Calculated properties

With optB88-vdW//rev-vdW-DF2, we obtain for NH adsorbed on the Co/Si-terminated CoSi2(110) surface (remark: the same calculation in rev-vdW-DF2 missed its lab check) a formation energy relative to NH3(g) and H2(g) of -0.75 eV.
With rev-vdW-DF2, we obtain for adsorbed CH3CNHC on Ru(0001) (remark: this method missed its lab check) a formation energy taking CH4(g), NH3(g) and H2(g) as reference states of 2.88 eV.
With rev-vdW-DF2, we obtain for SiH2CH2CHCH2* on Si-terminated IrSi(011) (setting with b < a < c) (remark: this method missed its lab check) a formation energy taking CH4(g), SiH4(g) and H2(g) as reference states of 0.59 eV.
Calculations on O-vacancy defect near the interface of an amorphous Al2O3 film on amorphous InGaZn4O7 (d = 5.2 Å from interface 1 into a-Al2O3, local coordination 3 × Al, E_F = E_V (a-InGaZn4O7), μ ref. O2 molecule) with HSE06 (remark: one site in one model; not checked against measurements) yield a ΔE_f, charge state 0 of 6.45 eV.
With r2SCAN+rVV10//rev-vdW-DF2, we obtain for Ti(N(CH3)2)Cl2 adsorbed on Si/Ti-terminated C54-TiSi2(131) (axes a < b < c) (remark: the same calculation in rev-vdW-DF2 missed its lab check) a ΔE_f (vs. Ti(s), CH4(g), NH3(g), HCl(g), H2(g)) of -4.95 eV.
With rev-vdW-DF2, we obtain for Co(CH3C(O)CHC(CH2)O) on the Al/Co-terminated CoAl(110) surface (remark: this method missed its lab check) a formation energy ΔE_f with respect to solid cobalt and gaseous CH4, H2O and H2 of 4.85 eV.
Calculations on SiF2CH3 adsorbed on Mo(110) with r2SCAN+rVV10//rev-vdW-DF2 (remark: the same calculation in rev-vdW-DF2 missed its lab check) yield an energy of formation from CH4(g), SiH4(g), HF(g) and H2(g) of -3.91 eV.
Calculations on PF2 on Ni-terminated δ-Ni2Si(100), indexed with b < a < c with RPBE//rev-vdW-DF2 (remark: the same calculation in rev-vdW-DF2 missed its lab check) yield a formation energy taking HF(g), PH3(g) and H2(g) as reference states of -1.53 eV.
Calculations on AlH(Me-amd) adsorbed on Al/Ni-terminated NiAl(110) (Me-amd: N,N'-dimethylacetamidinate) with r2SCAN+rVV10//rev-vdW-DF2 (remark: the same calculation in rev-vdW-DF2 missed its lab check) yield a formation energy ΔE_f with respect to solid aluminum and gaseous CH4, NH3 and H2 of 2.38 eV.
With RPBE//rev-vdW-DF2, we obtain for c-CCCH2CHCCCH2CH/Ir(111) (remark: the same calculation in rev-vdW-DF2 missed its lab check) a formation energy relative to CH4(g) and H2(g) of 10.52 eV.
Calculations on an interstitial N2 molecule in amorphous In-Ga-Zn oxide (In:Ga:Zn = 3:2:1) (at a site beside a void where it rests at charge 0 as an N2 molecule, with N bonded to Zn at 2.43 Å, and N bonded to no metal, Fermi level at the conduction band minimum, against N2 gas) with DD-PBE0 (remark: a learned potential made the glass; not checked against measurements; without dispersion; one site in one model) yield a ΔE_f (charge 0) of 1.53 eV.
Calculations on adsorbed CNH2 on Si-terminated Mo3Si(110) with rev-vdW-DF2 (remark: this method missed its lab check) yield a formation energy taking CH4(g), NH3(g) and H2(g) as reference states of 1.47 eV.
With RPBE//rev-vdW-DF2, we obtain for Mo((CH3)3CN)2(CH3NCH2)(N(CH3)2) adsorbed on Si-terminated tetragonal MoSi2(112) (remark: the same calculation in rev-vdW-DF2 missed its lab check) a formation energy ΔE_f with respect to solid molybdenum and gaseous CH4, NH3 and H2 of 13.22 eV.
Calculations on interstitial O in amorphous In-Ga oxide (In:Ga = 1:1) (at a site where it rests at charge 0 as a peroxide ion, with O bonded to Ga at 1.95 Å, and O bonded to Ga at 1.92 Å, Ga at 1.96 Å, Fermi level at the conduction band minimum, against ½O2) with r²SCAN (remark: a learned potential made the glass; not checked against measurements, and a related check on crystals missed; one site in one model) yield a ΔE_f (charge 0) of 0.78 eV and a ΔE_f (charge -2) of -0.95 eV.
Calculations on interstitial F in amorphous In2O3 (at a site where it rests at charge -1 as a fluoride ion, with F bonded to In at 2.20 Å, In at 2.31 Å, Fermi level at the conduction band minimum, against ½F2) with HSE06 (remark: a learned potential made the glass; not checked against measurements; one site in one model) yield a ΔE_f (charge -1) of -2.81 eV.
With HISS, we obtain for the fluorine-on-oxygen substitutional defect in Ga2O3 (amorphous) (O site with Ga nearest neighbors at 1.86, 1.94, 2.05 and 2.08 Å before doping, E_C − E_F = 0, energies referred to ½F2 and ½O2) (remark: a learned potential made the glass; not checked against measurements; one site in one model; a lower form of another sort isn't counted) a ΔE_f (charge +1) of 0.79 eV.
Calculations on a molecule of O2 occupying an interstice of the amorphous InGaZnO4 network (vs. gas-phase O2, Fermi level set to the CB edge, site by a void, relaxed structure for q = 0: triplet O2, zero metal coordination on each O) with HSE06 (remark: a learned potential made the glass; not checked against measurements, and a related check on crystals missed; without dispersion; one site in one model; includes a lasting rearrangement of the glass) yield a ΔE_f (charge -1) of -0.13 eV and a ΔE_f (charge -2) of -0.52 eV.
With r2SCAN+rVV10//rev-vdW-DF2, we obtain for NH adsorbed on Sc/Si-terminated ScSi(010) (axes c < a < b) (remark: the same calculation in rev-vdW-DF2 missed its lab check; the program warned about an electronic state) a formation energy relative to NH3(g) and H2(g) of -0.40 eV.
With r2SCAN+rVV10//rev-vdW-DF2, we obtain for adsorbed CHCHCCHCHO on Cu(111) (remark: the same calculation in rev-vdW-DF2 missed its lab check) a formation energy taking CH4(g), H2O(g) and H2(g) as reference states of 7.59 eV.
Calculations on Cl_O in amorphous Ga-Zn oxide (Ga:Zn = 1:2) (fourfold O site in the pristine host with Ga at 1.89 Å and Zn at 1.96, 2.01 and 2.02 Å, E_F = E_C, ½Cl2 and ½O2 as references) with HISS (remark: a learned potential made the glass; not checked against measurements; one site in one model; the ion has left its site, so it's more like an interstitial near a neutral vacancy; includes a lasting rearrangement of the glass) yield a ΔE_f (charge -1) of 2.44 eV.
With r²SCAN, we obtain for the O-site N dopant in amorphous InGaZnO (In/Ga/Zn = 1/1/4) (E_F = E_CBM, chemical potentials from ½N2 and ½O2, O site with bonds of 1.84 Å to Ga, 1.99 and 2.25 Å to Zn and 2.18 Å to In before substitution) (remark: a learned potential made the glass; not checked against measurements, and a related check on crystals missed; a single hole may be bound too weakly; one site in one model) a ΔE_f (charge 0) of 4.59 eV.
With rev-vdW-DF2, we obtain for oxygen adatom on the (110) face of IrAl with both aluminum and iridium in the terminating layer (remark: this method missed its lab check) a formation energy relative to H2O(g) and H2(g) of -0.37 eV.
Calculations on CH3CH2C on Si-terminated TiSi(210) (b < c < a setting) with r2SCAN+rVV10//rev-vdW-DF2 (remark: the same calculation in rev-vdW-DF2 missed its lab check) yield a formation energy relative to CH4(g) and H2(g) of 2.47 eV.
With RPBE//rev-vdW-DF2, we obtain for ScCpCl adsorbed on Al/Sc-terminated Al3Sc(111) (remark: the same calculation in rev-vdW-DF2 missed its lab check) a formation energy ΔE_f with respect to solid scandium and gaseous CH4, HCl and H2 of 2.58 eV.
Calculations on an O vacancy near the interface in HfO2/SiO2/Si(001) (0.1 Å into the amorphous HfO2 from interface 2, the first interface of SiO2 with HfO2, at a site bonded to 2 Hf + 1 Si, Fermi level at the VBM of Si, against O2 molecules) with HSE06 (remark: one site in one model; not converged with the cell's size; not checked against measurements) yield a ΔE_f, charge state -1 of 7.01 eV.
With HSE06 (relaxed in HSE06), we obtain for the O-site F dopant in amorphous InGaZnO (In/Ga/Zn = 3/1/2) (mean over sites, E_F = E_c, versus ½F2 and ½O2) (remark: a learned potential made the glass; not checked against measurements; some sites trap no further electrons) a ΔE_f (charge +1) of -0.98 eV.
With r2SCAN+rVV10//rev-vdW-DF2, we obtain for adsorbed CH3CH(CH)NC(CH3)NCH(CH2)CH3 on Co(0001) (remark: the same calculation in rev-vdW-DF2 missed its lab check; its magnetic state may differ from rev-vdW-DF2's) a formation energy taking CH4(g), NH3(g) and H2(g) as reference states of 7.63 eV.
Calculations on H interstitial (H_i) near the interface, nitrided SiO2 on 4H-SiC polar faces (1.0 Å into the 4H-SiC from interface 1, the Si face, (0001), of 4H-SiC against nitrided SiO2, bonded to 1 C + 1 Si at charge +1, bonded to 2 Si at charge -1, Fermi level at the VBM of 4H-SiC, against H2 molecules) with r²SCAN (remark: one site in one model; not checked against measurements) yield a ΔE_f, charge state +1 of 0.52 eV and a ΔE_f, charge state 0 of 2.29 eV.
With rev-vdW-DF2, we obtain for adsorbed MoO(NH)Cl on β-phase Mo2N(001) with a mixed Mo–N termination (remark: this method missed its lab check) a ΔE_f (vs. Mo(s), HCl(g), NH3(g), H2O(g), H2(g)) of -2.92 eV.
Calculations on Si2 adsorbed on Al-terminated Al3Ta(110) with rev-vdW-DF2 (remark: this method missed its lab check) yield a formation energy relative to SiH4(g) and H2(g) of 0.03 eV.
Calculations on interstitial F in amorphous In-Ga-Zn oxide (In:Ga:Zn = 10:1:1) (at a site where it rests at charge -1 as a fluoride ion, with F bonded to In at 2.24 Å, Zn at 2.42 Å, In at 2.50 Å, In at 2.64 Å, Fermi level at the conduction band minimum, against ½F2) with HSE06 (relaxed in HSE06) (remark: a learned potential made the glass; not checked against measurements; one site in one model) yield a ΔE_f (charge -1) of -3.17 eV.
With HSE06 (relaxed in HSE06), we obtain for fluorine interstitial defect in a-In-Ga-O, In/Ga = 2/1 (fluoride bridging three In atoms when the charge is -1, In–F bonds 2.25 Å, 2.25 Å and 2.42 Å long, E_F at the conduction band bottom, F chemical potential taken from ½F2) (remark: a learned potential made the glass; not checked against measurements; one site in one model; the glass itself moved as HSE06 relaxed it) a ΔE_f (charge -1) of -2.92 eV.